First-principles data

Compound & Case & Theory & Remark & Areal density of contacts from the film's Al to the electrode's V [per nm²] & Shortest length of contacts from the film's Al to the electrode's V [Å] & Mean length of contacts from the film's Al to the electrode's V [Å] \\
\hline
wurtzite-phase Al$_{0.67}$Sc$_{0.33}$N (0001) layer between two grounded V-terminated VN (111) contacts & thickness: 8 cation planes, alloy ordering: zigzag chains of the minority cation, electrodes: B1 VN strained to the film, model: abrupt, single-domain, interface: the one P points to & r²SCAN+rVV10 & not checked against measurements; an electrode reconstructed & 21.7 & 2.81 & 2.91 \\
short-circuited V(110)/wurtzite AlN(0001)/V(110) capacitor & 8 cation planes thick, bcc V strained to fit the film, abrupt single-domain model, at the interface that the polarization points toward & r²SCAN+rVV10 & not checked against measurements & 31.5 & 2.77 & 2.99 \\